DFT results

r²SCAN predicts that SnTiY (P4/nmm, tetragonal) has a mean imaginary dielectric constant ε₂ due to interband transitions at wavelengths of 800 to 2500 nm of 19.

r²SCAN gives Pt2TaTi (P4/mmm, tetragonal) a Re(ε) at 633 nm of -10 and an absorptive part ε_2 of the complex permittivity for 633 nm light of 25.